First-principles data

| Formula | Symmetry | System | Functional | Lowest zone-center optical phonon frequency (negative if imaginary) [cm^-1] |
|---|---|---|---|---|
| CuAu-I ordered GaInAs₂ | - | -1.5% uniaxial deformation along [110] | AM05 | 59.85 |
| KNbO3 | Pm-3m | +2% biaxial strain in the (001) plane | MACE-MPA-0 (machine-learned potential) | -304.1 |
| Ti₂LaKO₆ | Pmm2 | - | SevenNet-0 (machine-learned potential) | 70.28 |
| InGa2Al3P6 | P31m | - | r2SCAN | 89.16 |